First-principles data

crystal & symmetry & system & theory & remark & result \\
\hline
cubic nickel disilicide & Fm-3m & fluorite-type structure, in shear on (001) along [110], other stresses relaxed & DFT (r2SCAN) & past the first instability in r2SCAN & true (Cauchy) shear stress when sheared by 31.5% 19.1 GPa; true (Cauchy) shear stress when sheared by 35% 20.2 GPa; true (Cauchy) shear stress when sheared by 38.5% 21.0 GPa; true (Cauchy) shear stress when sheared by 39.4% 21.1 GPa \\
SiHCl2 adsorbed on the Co/Si-terminated (100) surface of CoSi precovered with 0.6 iPr-dad per nm² & - & 1.56 nm² cell, iPr-dad: 1,4-diisopropyl-1,4-diazabutadiene & rev-vdW-DF2 & this method missed its lab check on clean surfaces & formation energy referenced to gas-phase HCl, SiH4 and H2 -3.25 eV \\
amorphous Cu50Zr50 with one Zr atom replaced by B & - & mean over sites & PBEsol on r2SCAN geometries & not checked against measurements; a learned potential made the glass; only 1 site gave a value & site-substitution energy against elemental bulk B and Zr 0.99 eV \\
amorphous InGaZnO_x (In/Ga/Zn molar ratio 4/1/1) & - & In atom (bonded to 5 O; 3.93 Å from the defect) at interstitial H (charge -1; as a hydroxyl; nearest metals In at 2.5 Å, In at 2.5 Å, Zn at 2.5 Å, In at 2.8 Å and In at 3.0 Å) & DFT (r2SCAN) & such values missed their lab check, which had only other elements; a learned potential made the glass; metals trap two of the electrons, and in HSE06 such forms are almost never as stable as charge +1; includes a lasting rearrangement of the glass & C_Q(¹¹⁵In) -225 MHz; EFG asymmetry parameter η 0.75 \\
the reaction SiHCl3* → SiCl3* + H* on Si-terminated PtSi(011) (axes b < a < c) precovered with 15.8 Si per nm² & - & 1.58 nm² cell & r2SCAN+rVV10//rev-vdW-DF2 & the same calculation in rev-vdW-DF2 missed its lab check on clean surfaces' barriers; the saddle has no imaginary mode on a rigid slab; the search may have missed a lower arrangement of the layer & activation energy from the adsorbed reactant 0.66 eV; ETS relative to the gas-phase reactant 0.22 eV \\
ligand exchange reaction [Co(C3H4N2)2(H2O)4]²⁺ + C3H4N2 → [Co(C3H4N2)3(H2O)3]²⁺ + H2O in water & - & ligand, in any protonation state: imidazole & r2SCAN-D4/SMD//B3LYP-D4 with no outer waters & the same calculation in ωB97M-V/SMD missed its lab check; the method's mean absolute error on like measurements is 10.1 log units & lg K for complex formation at 25 °C 1.4 \\
HfZrO4 & Cmmm & Cd on Zr's site, with the pure elements as reservoirs & r2SCAN with HSE06 band edges & not checked against measurements & defect formation energy at mid-gap 7.66 eV; ground-state defect charge for EF − EV = Eg/2 -2 e \\
alpha-Al2O3 & R-3c & Cl on O's site next to a vacancy of Al, in its lowest form at each charge & hybrid DFT (HSE06) & not checked against measurements & relaxation volume of the defect with charge -2, electron chemical potential at the VBM 11.3 Å³; relaxation volume in charge state -2 with the Fermi level at the conduction band minimum -5.1 Å³; slope of defect formation energy vs. (001) biaxial tensile strain, charge state -2, Fermi level at VBM -417 meV/%; strain derivative of the defect formation energy for uniaxial stress along [100] (tensile strain positive), charge state -2, EF at the VBM, minimum over defect orientations -186 meV/%; max ∂E_form/∂ε for [100] uniaxial stress, tension positive, maximum taken over orientations, charge state q = -2, εF = VBM -70 meV/% \\
cubic yttria & - & Hf–O defect pair (Hf_Y–O_i), charge 0, spin 1/2, on the Y site with 6 O at a mean 2.28 Å, about C1 symmetry, nucleus: O with 4 Y at 2.23 to 2.32 Å, 2.82 Å from the atom with the most spin & r2SCAN on HSE06 geometries & this charge is never the stable one & ¹⁷O quadrupole coupling constant -0.78 MHz; N↑ − N↓ in the atom's Voronoi cell 0.031 electrons \\
cubic germanium & Fd-3m & arsenic impurity on a germanium site at a pure-edge Lomer dislocation, Burgers vector 1/2⟨110⟩, line along ⟨110⟩, glide plane (001), core structure: 5/7 ring, one defect per 16.1 Å of line & HSE06 on r2SCAN geometries & the same calculation in r2SCAN missed its lab check in Si; an electronic state is unsure; the crystal between the cell's cores is strongly sheared & defect–dislocation binding energy at EF = EV + 0.05 eV, positive for attraction 0.47 eV; defect–dislocation binding energy at EF = EV + 0.14 eV, positive for attraction 0.47 eV \\
amorphous In-Ga oxide (In:Ga = 1:5) & - & O atom (neighbours Ga at 1.90 Å (which has 4 O), Ga at 1.93 Å (4 O), Ga at 1.97 Å (4 O); 1.5 Å from the defect) at an O vacancy (charge +2; the missing O was bonded to 3 Ga; nearest metals Ga at 1.4 Å, Ga at 2.2 Å, Ga at 2.4 Å, Ga at 3.4 Å and Ga at 3.5 Å), 1 eV broadening, energy scale calibrated to ZnO's measured peak & LAK with a full core hole on r2SCAN geometries & not checked against measurements; a learned potential made the glass; the structure isn't a minimum in HSE06; includes a lasting rearrangement of the glass & O K-edge XANES peak height (absolute cross section, peak 1 of 2) 1.33 Mb; absolute height of the 2nd of 2 peaks in the oxygen K-edge absorption spectrum 0.37 Mb \\
cubic hafnium nitride & Fm-3m & Hf-site Ir (Ir_Hf) & DFT (r2SCAN) & not checked against measurements & solution energy of Ir relative to bulk Ir and bulk Hf 4.71 eV \\
WF6 adsorbed on GaN(10-10), with one NH2 on each top Ga and one H on each top N & - & coverage 1.01 per nm², intact & r2SCAN+rVV10 & a bond of the surface opens & adsorption-induced deformation energy of the surface 2.83 eV; E(adsorbate in adsorbed geometry) − E(relaxed free adsorbate) 3.36 eV; adsorbate-slab interaction energy, excluding deformation energies -7.79 eV; adsorption energy contribution from nonlocal vdW correlation -0.41 eV \\
gas-phase reaction CrI2 → CrI + I & - & - & a collision-limit estimate on CCSD(T)//PBE0-D3(BJ) & not checked against measurements; the program warned about an electronic state & log10 of the upper-bound first-order rate constant (s⁻¹) in the high-pressure limit at 200 °C -11.5; log10 of the upper-bound first-order rate constant (s⁻¹) in the high-pressure limit at 300 °C -6.8; log10 of the upper-bound first-order rate constant (s⁻¹) in the high-pressure limit at 400 °C -3.5 \\
orthorhombic nickel monosilicide & Pnma & Rh in solid solution, rich limits set by the pure elements or spontaneous vacancies, ignoring other compounds & DFT (r2SCAN) & this method missed its lab check; may not be converged with the cell's size; this route is in doubt & equilibrium activation energy Q for diffusion via Si vacancies in the Ni-rich limit, measured from its lowest-energy site 2.82 eV; equilibrium activation energy Q for diffusion via Si vacancies in the Si-rich limit, measured from its lowest-energy site 5.66 eV \\
In-Ga-O in the amorphous phase (In:Ga at. ratio 1:1) & - & O atom (bonded to 4 In at 2.12 to 2.37 Å), defect-free, quenched sample 8 & LAK on r2SCAN geometries & such values missed their lab check; a learned potential made the glass & C_Q(¹⁷O) 2.39 MHz \\
W diffusion along the Σ11 (113)[1-10] symmetric tilt grain boundary in bcc Mo & - & - & RPBE & the same calculation in r2SCAN missed its lab check & Em(W_i) along [1-10], interstitial or interstitialcy 1.10 eV; Em(W_i) along [33-2], interstitial or interstitialcy 1.33 eV \\
cubic tungsten & Pm-3n & Ge in solid solution & RPBE on r2SCAN geometries & the same calculation in r2SCAN missed its lab check on differences between solutes & equilibrium activation energy for diffusion by the vacancy mechanism, relative to its most stable site 5.74 eV \\
F at an interstitial site in amorphous In-Zn oxide (In:Zn = 1:3 at. ratio) & - & - & HISS & a learned potential made the glass; not checked against measurements; a lower hop is often missed; one hop doesn't show how mobile it is & spread (standard deviation) across sites of the lowest one-hop diffusion barrier of F, charge -1 0.38 eV \\
tetragonal SrTiO3 & I4/mcm & Ru on Ti's site, charge 0, spin 1, about C1 symmetry, nucleus: O with 1 Ti at 1.94 Å, 1 Ru at 1.99 Å and 4 Sr at 2.72 to 2.78 Å, 1.99 Å from the atom with the most spin & r2SCAN on HSE06 geometries & some of the distortion may be the host's own; in a test radical the isotropic part was over 25% off the all-electron value & ¹⁷O isotropic hyperfine coupling constant -2.95 MHz; A_dip(¹⁷O) (A∥ = A_iso + 2A_dip) -4.17 MHz \\
Ga-Zn-O in the amorphous phase (Ga:Zn at. ratio 2:1) & - & Ga atom (bonded to 5 O at 1.86 to 2.04 Å), defect-free, quenched sample 7 & LAK on r2SCAN geometries & such values missed their lab check; a learned potential made the glass & ⁷¹Ga quadrupole coupling C_Q (eQV_zz/h) -19.1 MHz \\
Sn-O bond breaking in Sn(OH)3-OIn(OH)2(H2O) by aqueous HF, as a cluster model of an oxide of In, Ga, Zn or Sn (IGZO, ITO and the like) & - & 3 further explicit waters, etchant at 1 mol/L, a path on which the metal first binds the new group & PBE0-D3(BJ)/SMD//B3LYP-D4 & this method missed its lab check; the metal has fewer neighbors than in many solids, so may react far more easily than its film; the metal may hold too few waters; ωB97M-V's barriers on metals are below measured ones; forms with a further bridge, which can be much lower, were left out & free energy of activation ΔG_act (25 °C, max. rise from reactants or any prior minimum) 47.7 kJ/mol; log₁₀(k_TST/s⁻¹) per bond (25 °C, [etchant] = 1 M) 4.4 \\
single chromium adatom at the B-type step edge, with its triangular microfacet, on copper (111) & - & - & transition-state theory on PBEsol with r2SCAN+rVV10's prefactor & the same calculation in r2SCAN+rVV10 missed its lab check on barriers; only a scale, as the barrier is under 3 kT & terrace hopping rate per path at 25 °C 5.8e+11 s⁻¹; terrace hopping rate per path at 100 °C 7.1e+11 s⁻¹; terrace hopping rate per path at 250 °C 8.9e+11 s⁻¹; terrace hopping rate per path at 400 °C 1e+12 s⁻¹ \\
orthorhombic zirconium dioxide & Pca2_1 & polar orthorhombic structure, axes b < c < a, in tension along [100], other stresses relaxed & DFT (r2SCAN) & - & length of the most stretched Zr–O bond at 0% tensile strain 2.267 Å; length of the most stretched Zr–O bond at 1% tensile strain 2.292 Å; length of the most stretched Zr–O bond at 2.5% tensile strain 2.340 Å; length of the most stretched Zr–O bond at 3.8% tensile strain 2.395 Å; length of the most stretched Zr–O bond at 4.4% tensile strain 2.434 Å; length of the most stretched Zr–O bond at 5% tensile strain 2.483 Å \\
m-hafnia & - & Lu–Cu defect pair (Lu_Hf–Cu_i), charge -2, atom: Cu with 4 O at 1.96 to 2.38 Å, 4 Hf at 2.55 to 2.79 Å and 1 Lu at 2.60 Å, part of the defect & PBEsol ΔSCF on r2SCAN geometries & such values missed their lab check, which had only other elements & Cu 2p core-level shift with respect to Cu_Hf in the -3 charge state 2.02 eV \\
SiH3SiHSiH3 adsorbed on the I-precovered Si-terminated C54-TiSi2(111) surface (5.9 I/nm²) & - & 1.36 nm² cell & r2SCAN+rVV10//rev-vdW-DF2 & the same calculation in rev-vdW-DF2 missed its lab check on clean surfaces; the surface itself rearranges; the layer rearranges into a higher form than its reference, and a lower one may exist; the layer has a lower arrangement that the search missed & formation energy w.r.t. SiH4(g) + H2(g) 0.05 eV; ΔΔE_ads vs. clean surface (positive = weaker binding) 0.72 eV \\
aluminum nitride & - & Hf–Li defect pair (Hf_Al–Li_Al), charge 0, spin 1/2, about C1 symmetry, nucleus: Al with 4 N at 1.87 to 1.91 Å, 1.91 Å from the atom with the most spin & r2SCAN on HSE06 geometries & - & quadrupole coupling constant CQ(²⁷Al) 5.32 MHz; N↑ − N↓ in the atom's Voronoi cell -0.001 electrons \\
am-InGaZnO4 with a surface OH concentration of 6.9 per nm² & - & surface Ga atom (bonded to 3 O, and to N of the adsorbate; 1.2 Å below the adsorbate-free surface's top heavy atom) beside intact adsorbed Ga(NMe2)3, coverage 0.86 per nm² & PBEsol ΔSCF on r2SCAN+rVV10 geometries & its lab check passed, but had no case like this; one small patch, and a learned potential made the glass; the surface is metastable, as it has a lower form; a bond of the surface opens & ΔEB(Ga 2p3/2) relative to the substrate line 0.47 eV \\
reaction SiN(CH3)2* → N(CH3)2* + Si* on Ru/Si-terminated CsCl-type RuSi(110) precovered with 14.4 Si per nm² & - & 0.97 nm² cell & r2SCAN+rVV10//rev-vdW-DF2 & not checked against measurements; the surface itself rearranges; an adsorbed state may be short-lived & ΔE_rxn (species adsorbed separately) 0.19 eV \\
Ga-Zn-O in the amorphous phase (Ga:Zn at. ratio 1:2) & - & O atom (bonded to 1 Ga and 2 Zn; 3.41 Å from the defect) at an O vacancy (charge +2; the missing O was bonded to 1 Ga and 3 Zn; nearest metals Ga at 2.1 Å, Zn at 2.3 Å, Zn at 2.4 Å, Zn at 2.5 Å and Zn at 3.2 Å) & DFT (r2SCAN) & such values missed their lab check; a learned potential made the glass & C_Q(¹⁷O) 4.70 MHz; EFG asymmetry parameter η 0.53 \\
H at an interstitial site in amorphous In-Ti oxide (In:Ti = 5:1 at. ratio) & - & 155-atom sample no. 6 & r2SCAN + transition-state theory & a learned potential made the glass; the activation energy is too high, to judge by measurements on In-Ga-Zn oxides & Arrhenius Ea of defect diffusivity D, charge +1, 100–400 °C 1.31 eV; log10 of the Arrhenius prefactor of the diffusivity in cm²/s for charge +1 between 100 and 400 °C -1.8 \\
surface reaction of adsorbed SiH4 with adsorbed Br, giving adsorbed SiH3 and HBr, on Si-terminated tetragonal MoSi2(112) carrying 6.5 pre-adsorbed Br per nm² & - & 1.24 nm² cell & RPBE//rev-vdW-DF2 & the surface itself rearranges; the layer rearranges into a higher form than its reference, and a lower one may exist; the layer has a lower arrangement that the search missed & transition-state energy relative to the separately adsorbed products 1.68 eV \\